First-principles data

| Formula | Space group | System | Theory | Remark | Result |
|---|---|---|---|---|---|
| iron monosilicide | Pm-3m, No. 221 | Ga on the Si site, 1 in 16 | r2SCAN | - | substitution energy E_sub 0.50 eV |
| Ga4MgV2 | I4/mmm, No. 139 | Mo on the vanadium site, 1 in 8 | PBEsol | doubtful | spin polarization near the Fermi level 2.45 %; total magnetic moment per cell 0.246 Bohr magnetons; largest local magnetic moment (spin contribution) 0.913 Bohr magnetons |
| (0 0 1) BaGePt surface | P213, No. 198 | 10.1 Å film | PBEsol | - | average DOS within approximately ±0.2 eV of the Fermi level 0.556 states/eV per atom |
| HfAg5 | P4/mmm | - | r2SCAN | - | calculated bandgap energy 0.00 eV |